revPBE gives a sheet of NbSSe (remark: doubtful) a work function φ of 5.79 eV.
HSE06 predicts that a freestanding sheet of FeBr2 (ferrous bromide) (remark: doubtful: this k-mesh is coarse for a metal) has a work function φ of 5.47 eV.
PBEsol gives a freestanding sheet of Re2S3Se (remark: doubtful) a work function φ of 4.32 eV.
PBEsol predicts that a freestanding sheet of Ca2ClFeO3 has a work function φ of 4.78 eV.
LDA predicts that a sheet of WSe2 has a work function φ of 5.09 eV.
PBE gives a freestanding sheet of CuO2Sn a work function φ of 5.08 eV.
PBEsol predicts that a freestanding sheet of TaSe2 (tantalum diselenide) (+1% in-plane uniaxial strain perpendicular to the shortest lattice vector) has a work function φ of 5.45 eV.
PW91 gives a freestanding sheet of Se4SnZr a work function φ of 5.83 eV.